Calculated properties

Pca2_1 ZrO2 (100) slab in vacuum (8 cation layers), polar c axis, bare surfaces by r2SCAN+rVV10 (remark: not checked against measurements; the k-mesh can miss a band edge) => ionization energy averaged over both surfaces 7.58 eV, average electron affinity (EA) of the top and bottom surfaces 3.57 eV, computed bandgap energy (counting any surface states) 4.01 eV
Pca2_1 HfO2 (001) slab in vacuum (3 cation layers), polar c axis, bare surfaces by one-shot HSE06 on r2SCAN+rVV10 orbitals and geometries (remark: this method missed its lab check; it may have no barrier to the lower form; only metastable; the k-mesh can miss a band edge) => E_vac − E_VBM(bulk) at the positive polar surface 7.11 eV, bulk-referenced ionization potential of the negatively polarized surface 9.73 eV
freestanding (101)-oriented rutile TiO2 (P42/mnm) film 6 cation layers thick, under +2% biaxial strain, clean surfaces by one-shot HSE06 on r2SCAN+rVV10 orbitals and geometries (remark: this method missed its lab check; the k-mesh can miss a band edge) => average bulk-referenced IP of the two surfaces 7.46 eV
substrate-free Hf0.5Zr0.5O2 film 6 cation layers thick, cut parallel to the (110) plane of the tetragonal P42/nmc crystal, indexed using lattice parameters 3.6, 3.6 and 5.2 Å, alternating planes of hafnium and zirconium, uptake of 1 H2O per 26 Å² cell on each face by r2SCAN+rVV10 (remark: the same calculation in HSE06 missed its lab check; it may have no barrier to the lower form; sensitive to the arrangement of H; only metastable; the k-mesh can miss a band edge) => average bulk-referenced IP of the two surfaces 7.19 eV
wurtzite ZnO (10-10) slab model (space group P63mc, 6 cation layers, no substrate), 2-by-1 cell, both faces clean by r2SCAN+rVV10 (remark: the same calculation in HSE06 missed its lab check; the k-mesh can miss a band edge) => average bulk-referenced IP of the two surfaces 6.25 eV